Calculated properties

Q: What does DFT-PBE give for the (010) face of Sc₃Al₂N₅ in Immm (6.6 Å film)?
A: The specific surface energy is 1.04 J m⁻².

Q: What does EAM (force field) give for the (010) face of Ni₂CuAl₃ in Cmmm (12.3 Å film)?
A: The specific surface energy is 1.10 J m⁻².